Simulation summary

| Compound | Symmetry | Case | Functional | Remark | Substitution energy [eV] |
|---|---|---|---|---|---|
| HfO₃Pb | #55 | point defect In_Pb (4-fold site), 1 in 8 | r2SCAN+rVV10 | doubtful: it includes the strain energy of another functional's geometry | 0.89 |